With PBEsol, we obtain for Sb_{Te} (site 5 of 5) in Zn₈Se₃Te₅ in P3m1 (on 1 of 15 sublattice sites) (remark: doubtful) a net spin magnetic moment per cell of 0.335 μ_B and a largest on-site spin moment of 0.058 μ_B.